DFT results

r2SCAN with semicore states run on amorphous indium-zinc oxide (1:2 In:Zn), Zn atom (bonded to 5 O at 2.02 to 2.18 Å), defect-free, quenched sample 1 (remark: such values missed their lab check; a learned potential made the glass) finished: ⁶⁷Zn NMR quadrupolar coupling parameter C_Q = 16.9 MHz
rev-vdW-DF2 run on substitutional As on one Si site 2.7 Å below the Si-terminated IrSi(011) surface, axes b < a < c finished: vertical position of As above the clean surface's outermost atoms = -2.58 Å, off-centre displacement of the arsenic atom = 0.12 Å, distance from the arsenic atom to its nearest iridium neighbor = 2.44 Å, distance from the arsenic atom to its nearest silicon neighbor = 2.84 Å, Bader effective charge of As = 0.39 e, greatest distance moved by a host atom = 0.27 Å
r2SCAN + a Boltzmann size-effect model run on gamma-TiCu (P4/nmm), (110) top surface, current in that plane and perpendicular to [1-10], single crystal with fully diffuse surfaces (remark: not checked against measurements; its bulk resistivity comes from a calculation that missed its lab check) finished: line resistivity at 295 K (5 nm CD, aspect ratio 1) = 56.8 uOhm cm, line resistivity at 295 K (10 nm CD, aspect ratio 1) = 41.2 uOhm cm, line resistivity at 295 K (20 nm CD, aspect ratio 1) = 33.3 uOhm cm
r²SCAN run on CuAl2 (I4/mcm), Sn on Cu's site (remark: not checked against measurements) finished: relative formation energy of Sn (most stable site = 0) under extreme Cu-rich conditions, at which a native defect forms at no energy cost = 2.01 eV, relative formation energy of Sn (most stable site = 0) under extreme Al-rich conditions, at which a native defect forms at no energy cost = 0.68 eV, relative formation energy of Sn (most stable site = 0) at chemical potentials midway between the two limits = 1.35 eV
r2SCAN on r2SCAN+rVV10 geometries run on pristine Cu(111), intact adsorbed IF5, coverage 1.14 per nm² (remark: partly dissociated, with a bond stretched by over 18%) finished: work function Φ of the adsorbate/substrate system = 5.23 eV
HSE06 on r2SCAN geometries run on a-InGaZnO (In:Ga:Zn = 4:2:3), In atom (neighbours O at 2.08, 2.13, 2.15, 2.24 and 2.26 Å; nearest metal Zn at 3.05 Å; 5.62 Å from the defect) at an O vacancy (charge +1; the missing O was bonded to 2 In and 2 Zn; nearest metals In at 2.0 Å, Zn at 2.2 Å, Zn at 2.6 Å, In at 3.2 Å and In at 3.5 Å) (remark: not checked against measurements; a learned potential made the glass; it may ionize in a larger cell; this method's Ga and In couplings were 30 to 70% too small in two measured radicals; the isotropic part lacks core polarization; this form is never the stable one in HSE06) finished: isotropic ¹¹⁵In HFCC = 413 MHz, principal hyperfine parameter A_ii of ¹¹⁵In (smallest in magnitude) = 401 MHz, ¹¹⁵In hyperfine interaction along the principal axis of second-strongest coupling = 402 MHz, ¹¹⁵In HFCC (largest-magnitude principal component) = 437 MHz
RPBE on r2SCAN geometries run on WN (No. 221), aluminum-on-nitrogen substitution, rich limits set by the pure elements or spontaneous vacancies, ignoring other compounds (remark: not checked against measurements) finished: E_sol(Al), W-rich, μ_Al = E_bulk(Al) = 0.42 eV, E_sol(Al), N-rich, μ_Al = E_bulk(Al) = 0.90 eV
RPBE//rev-vdW-DF2 run on SiH3F* dissociation to SiH2F* + H* on Si-terminated PtSi(011) (cell axes ordered b < a < c) (remark: the reactant is unbound in this method, so this means little) finished: E_TS − E_IS, with the adsorbed reactant as initial state = 0.45 eV